First-principles data

| crystal | symmetry | method | result |
|---|---|---|---|
| La4CoTe | C2/c | DFT (r2SCAN) | electric field gradient Vzz at Co -9.52 ×10²¹ V/m²; quadrupole asymmetry parameter for cobalt 1; magnitude of the Co quadrupole coupling constant 96.7 MHz; highest zero-field quadrupole resonance frequency of the Co nuclei 18.5 MHz; electric field gradient Vzz at Te 1.58 ×10²¹ V/m²; quadrupole asymmetry parameter for tellurium 0.59 |
| Ti6TaAl5 | Cmmm | DFT (r2SCAN) | electric field gradient Vzz at Ta -1.54 ×10²¹ V/m²; quadrupole asymmetry parameter for tantalum 0.91; magnitude of the Ta quadrupole coupling constant 118 MHz; highest zero-field quadrupole resonance frequency of the Ta nuclei 23.0 MHz |
| ScCrRh4In2 | P4/mmm | DFT (r2SCAN) | electric field gradient Vzz at Sc -0.08 ×10²¹ V/m²; quadrupole asymmetry parameter for scandium 0.03; magnitude of the Sc quadrupole coupling constant 0.441 MHz; highest zero-field quadrupole resonance frequency of the Sc nuclei 0.095 MHz; electric field gradient Vzz at Cr 0.74 ×10²¹ V/m²; quadrupole asymmetry parameter for chromium 0.58 |
| ScPt6Ga | P4/mmm | DFT (r2SCAN) | electric field gradient Vzz at Sc 0.11 ×10²¹ V/m²; quadrupole asymmetry parameter for scandium 0.00; magnitude of the Sc quadrupole coupling constant 0.580 MHz; highest zero-field quadrupole resonance frequency of the Sc nuclei 0.124 MHz; electric field gradient Vzz at Ga -0.13 ×10²¹ V/m²; quadrupole asymmetry parameter for gallium 0.00 |
| SrCd2P2 | P-3m1 | DFT (r2SCAN) | electric field gradient Vzz at P -0.68 ×10²¹ V/m²; quadrupole asymmetry parameter for phosphorus 0.00 |
| FePtTe4 | P2/m | r2SCAN+rVV10 | electric field gradient Vzz at Fe 9.11 ×10²¹ V/m²; quadrupole asymmetry parameter for iron 0.20 |
| ZnCr2GeO6 | R3 | r2SCAN+U | electric field gradient Vzz at Zn 5.91 ×10²¹ V/m²; quadrupole asymmetry parameter for zinc 0.00; magnitude of the Zn quadrupole coupling constant 17.4 MHz; highest zero-field quadrupole resonance frequency of the Zn nuclei 5.23 MHz; electric field gradient Vzz at Ge 2.52 ×10²¹ V/m²; quadrupole asymmetry parameter for germanium 0.00 |
| ZrNbNiP | P21/m | DFT (r2SCAN) | electric field gradient Vzz at Zr 2.49 ×10²¹ V/m²; quadrupole asymmetry parameter for zirconium 0.83; magnitude of the Zr quadrupole coupling constant 10.6 MHz; highest zero-field quadrupole resonance frequency of the Zr nuclei 2.88 MHz; electric field gradient Vzz at Nb -3.35 ×10²¹ V/m²; quadrupole asymmetry parameter for niobium 0.00 |
| CsRbNaP | P-3m1 | r2SCAN+rVV10 | electric field gradient Vzz at Cs 0.027 ×10²¹ V/m²; quadrupole asymmetry parameter for cesium 0.00; magnitude of the Cs quadrupole coupling constant 0.0022 MHz; highest zero-field quadrupole resonance frequency of the Cs nuclei 0.0005 MHz; electric field gradient Vzz at Rb -1.37 ×10²¹ V/m²; quadrupole asymmetry parameter for rubidium 0.00 |
| C12H12Br2CdN4O6 | Fdd2 | r2SCAN+rVV10 | electric field gradient Vzz at Cd 1.37 ×10²¹ V/m²; quadrupole asymmetry parameter for cadmium 0.46; electric field gradient Vzz at Br -15.6 ×10²¹ V/m²; quadrupole asymmetry parameter for bromine 0.18; magnitude of the Br quadrupole coupling constant 117 MHz; highest zero-field quadrupole resonance frequency of the Br nuclei 58.6 MHz |
| Rb3Sc(OH)6 | R-3c | DFT (r2SCAN) | electric field gradient Vzz at Rb 6.41 ×10²¹ V/m²; quadrupole asymmetry parameter for rubidium 0.62; magnitude of the Rb quadrupole coupling constant 20.7 MHz; highest zero-field quadrupole resonance frequency of the Rb nuclei 11.0 MHz; electric field gradient Vzz at Sc -0.78 ×10²¹ V/m²; quadrupole asymmetry parameter for scandium 0.00 |
| FeSi-type ZrSb | - | DFT (r2SCAN) | electric field gradient Vzz at Zr 2.97 ×10²¹ V/m²; quadrupole asymmetry parameter for zirconium 0.00; magnitude of the Zr quadrupole coupling constant 12.7 MHz; highest zero-field quadrupole resonance frequency of the Zr nuclei 3.80 MHz; electric field gradient Vzz at Sb -5.12 ×10²¹ V/m²; quadrupole asymmetry parameter for antimony 0.00 |
| Ti6AlBi2 | P-62m | DFT (r2SCAN) | electric field gradient Vzz at Al -2.01 ×10²¹ V/m²; quadrupole asymmetry parameter for aluminum 0.00; magnitude of the Al quadrupole coupling constant 7.13 MHz; highest zero-field quadrupole resonance frequency of the Al nuclei 2.14 MHz; electric field gradient Vzz at Bi 10.2 ×10²¹ V/m²; quadrupole asymmetry parameter for bismuth 0.00 |
| HfPdAl | P-62m | DFT (r2SCAN) | electric field gradient Vzz at Hf 9.23 ×10²¹ V/m²; quadrupole asymmetry parameter for hafnium 0.38; magnitude of the Hf quadrupole coupling constant 752 MHz; highest zero-field quadrupole resonance frequency of the Hf nuclei 159 MHz; electric field gradient Vzz at Al 0.92 ×10²¹ V/m²; quadrupole asymmetry parameter for aluminum 0.54 |
| Rb2NaAsO4 | P21/m | DFT (r2SCAN) | electric field gradient Vzz at Na 0.61 ×10²¹ V/m²; quadrupole asymmetry parameter for sodium 0.27; magnitude of the Na quadrupole coupling constant 1.53 MHz; highest zero-field quadrupole resonance frequency of the Na nuclei 0.774 MHz; electric field gradient Vzz at As -1.33 ×10²¹ V/m²; quadrupole asymmetry parameter for arsenic 0.61 |
| ZrV4Mn5 | P4/mmm | DFT (r2SCAN) | electric field gradient Vzz at Zr -8.13 ×10²¹ V/m²; quadrupole asymmetry parameter for zirconium 0.00; magnitude of the Zr quadrupole coupling constant 34.6 MHz; highest zero-field quadrupole resonance frequency of the Zr nuclei 10.4 MHz |